First-principles data

r2SCAN meta-GGA run on Tm2GaSiSe4 (space group P-3m1), neutral Se vacancy, Se-rich finished: energy of formation = 3.52 eV
r²SCAN+rVV10 run on ZnSc2Se4 (space group Pnma), neutral Se vacancy, Se-rich finished: energy of formation = 3.67 eV